Computed values

crystal  symmetry  case  theory  remark  result  experimental value
wurtzite AlAs  P63mc  -  PBE  -  Θ$_{D}$ (elastic) 381.6 K  AlAs (sphalerite, F-43m): Debye temperature 400 K
TiNbO4  I-4m2  -  LDA  -  density of states N(E) averaged over approximately E$_{F}$ ± 0.2 eV 0.688 states/eV per atom; maximum local spin moment 0.000 μ_B  -
CrNaP$_{2}$S$_{7}$  C2, #5  -  rSCAN  doubtful  hole effective mass m$_{h}$* harmonically averaged over directions 3.755 m₀  -
AlAsBN  P$\bar{6}$m2, #187  under uniaxial strain of +2% in the [11$\bar{2}$0] direction, other dimensions fixed  PET-OMat-S+D3(BJ) (machine-learned potential)  -  strain energy 7.061 meV per atom; σ$_{uniaxial}$ (tensile > 0) 7.450 GPa  -